Calculated properties

Calculations on ZrSc (#12) with r2SCAN meta-GGA yield an average QTAIM atomic volume of Sc of 15.2 Å^3 and an average QTAIM atomic volume of Zr of 32.5 Å^3.

With r2SCAN+rVV10, we obtain for PtFr$_2$P$_2$ (#63) an average QTAIM atomic volume of Fr of 41.1 Å^3, an average QTAIM atomic volume of Pt of 23.9 Å^3 and an average QTAIM atomic volume of P of 28.5 Å^3.